Computed values

Calculations on Ti8Ga4N (P4/mmm) (face: (0 0 1)) with DFT (r2SCAN) yield an area-averaged γ of the equilibrium crystal shape (ECS) of 1.97 J m-2, a percentage area of the main crystallographic form in the equilibrium habit of 28 %, a flatness of the minimum-surface-energy crystal shape of 1, a Wulff shape elongation of 1.01, an equilibrium morphology sphericity of 0.94 and an energy of formation for a particle 5 nanometres in size of -0.456 eV atom⁻¹.